Q: What does PBEsol give for NbMo2 [Fd-3m, No. 227]?
A: The calculated energy gap is 0.00 eV.

Q: What does HSE06 give for the (110) surface plane of TiV2 [I4/mmm, No. 139] (4.3-Å-thick slab)?
A: The calculated energy gap is 0.00 eV.

Q: What does HSE06+D3(BJ) give for an ultrathin sheet of ordered Zr0.5Ti0.5SSe [P2/m, No. 10] (2-layer)?
A: The calculated energy gap is 0.53 eV.

Task: estimate the PBEsol+DMFT result for FeMn4CoPt4 [Amm2, No. 38].
Answer: calculated energy gap 0.00 eV

Q: What does HSE06 give for the (001) surface plane of ScIrGa2 [P2_1/m, No. 11] (4.8-Å-thick slab)?
A: The calculated energy gap is 0.00 eV.

Q: What does LDA give for a sheet of LiC12 [P6/mmm] (3 layers)?
A: The calculated energy gap is 0.00 eV.
Experimentally, bulk LiC12 (P6/mmm) has a band gap of 0 eV (a metal, no gap).

Task: estimate the HSEsol result for the (111) surface plane of AuCu3-type YbTl3 (5.4-Å-thick slab) (remark: 4f levels left out).
Answer: calculated energy gap 0.00 eV

Task: estimate the SOGGA result for the (100) surface plane of MnVSb2O8 [Cmmm, No. 65] (9.7-Å-thick slab).
Answer: calculated energy gap 0.00 eV

Task: estimate the HSE06 result for the (001) surface plane of clinopyroxene NaFeGe2O6 (5.3-Å-thick slab) (remark: not the ground state).
Answer: calculated energy gap 2.43 eV

Task: estimate the HSE06 result for CaBiSbO4 [C2/m, No. 12].
Answer: calculated energy gap 3.01 eV

Q: What does PBEsol give for a (110) film of PtAg3Zn4 (about 8 Å thick)?
A: The calculated energy gap is 0.00 eV.

Task: estimate the HSE06 result for the (001) surface plane of lithium oxide [P4_2/mnm, No. 136] (10.7-Å-thick slab).
Answer: calculated energy gap 4.44 eV
Measurements on bulk Li2O (Fm-3m) find a band gap of 8.0 eV (single crystal).

Q: What does PBEsol give for the (11-20) surface plane of La2YO3 [P-3m1, No. 164] (10.5-Å-thick slab)?
A: The calculated energy gap is 0.00 eV.

Task: estimate the mBEEF result for the (010) surface plane of CsPdBr3 [C2/m, No. 12] (21.4-Å-thick slab).
Answer: calculated energy gap 1.87 eV

Task: estimate the HISS result for the (010) surface of PtAu4Ag [Cmc21] (14.8 Å film).
Answer: calculated energy gap 0.00 eV

Task: estimate the HSEsol result for the (110) surface plane of VPt8 [I4/mmm, No. 139] (5.9-Å-thick slab).
Answer: calculated energy gap 0.00 eV